First-principles data

Formula	Space group	Functional	Remark	Alloy formation enthalpy from the P4/ncc parent compounds WS3 and MoS3 [meV atom⁻¹]
MoWS6	P4cc	rev-vdW-DF2	doubtful: the cell and its end members may not have kept one structure	-0.361